{"compound": "TaNbN", "space_group": "P21/m", "method": "r²SCAN", "shortest distance between two atoms [Å]": 2.145}
{"compound": "Ba4SiCl4", "space_group": "C2/m, no. 12", "method": "HSE06", "shortest distance between two atoms [Å]": 3.149}
{"compound": "La3NiCu3", "space_group": "C2/m, no. 12", "method": "r²SCAN", "shortest distance between two atoms [Å]": 2.449}
{"compound": "Co3AlSi5", "space_group": "C2/c, no. 15", "method": "r²SCAN", "shortest distance between two atoms [Å]": 2.282}
{"compound": "RhIr2Te6", "space_group": "C2/m", "method": "r²SCAN", "shortest distance between two atoms [Å]": 2.616}
{"compound": "SnSe3", "space_group": "P21/m", "method": "PBEsol", "shortest distance between two atoms [Å]": 2.239}
{"compound": "Co2Cu5", "space_group": "C2/m, no. 12", "method": "r²SCAN", "shortest distance between two atoms [Å]": 2.443}
{"compound": "CsCo3O6", "space_group": "C2/m, no. 12", "method": "r²SCAN", "shortest distance between two atoms [Å]": 1.870}
{"compound": "ordered In0.8Ga0.2P0.4As0.6", "space_group": "C2, no. 5", "method": "r²SCAN", "shortest distance between two atoms [Å]": 2.384}
{"compound": "beta-SbO2", "method": "PBEsol", "shortest distance between two atoms [Å]": 1.990}
{"compound": "ordered GeSe0.25Te0.75", "space_group": "P2/c, no. 13", "method": "r²SCAN", "shortest distance between two atoms [Å]": 2.574}
{"compound": "Ni2Al5", "space_group": "C2/c, no. 15", "method": "PBEsol", "shortest distance between two atoms [Å]": 2.348}
{"compound": "BaMg3Ga2", "space_group": "C2/m, no. 12", "method": "r²SCAN", "shortest distance between two atoms [Å]": 2.497}
{"compound": "SnGe2SeTe2", "space_group": "Cm", "method": "PBEsol", "shortest distance between two atoms [Å]": 2.713}
{"compound": "TiMnO4", "space_group": "P2/c, no. 13", "method": "HSE06", "remark": "not the ground state", "shortest distance between two atoms [Å]": 1.883}
{"compound": "Y3Ag2Si4", "space_group": "C2/m", "method": "r²SCAN", "shortest distance between two atoms [Å]": 2.348}
{"compound": "MgIrP", "space_group": "P21/c", "method": "r²SCAN", "shortest distance between two atoms [Å]": 2.280}
{"compound": "Y4N2S2Se", "space_group": "C2/m", "method": "HSE06", "shortest distance between two atoms [Å]": 2.139}
{"compound": "AuSn4Sb2", "space_group": "C2/m, no. 12", "method": "r²SCAN", "shortest distance between two atoms [Å]": 2.675}
{"compound": "Pd6AuSb2", "space_group": "C2/m, no. 12", "method": "r²SCAN", "shortest distance between two atoms [Å]": 2.691}
{"compound": "Pd2Au6Al", "space_group": "C2/m", "method": "PBEsol", "shortest distance between two atoms [Å]": 2.509}
{"compound": "SnPtO4(100) surface", "space_group": "Cmmm, no. 65", "system": "t_film = 9.8 Å", "method": "r²SCAN", "remark": "doubtful", "shortest distance between two atoms [Å]": 1.970}
{"compound": "Ca2FeN2", "space_group": "C2/m", "method": "PBEsol", "remark": "not the ground state", "shortest distance between two atoms [Å]": 1.787}
{"compound": "RuBiSb", "space_group": "P2_1/c, no. 14", "method": "r²SCAN", "shortest distance between two atoms [Å]": 2.638}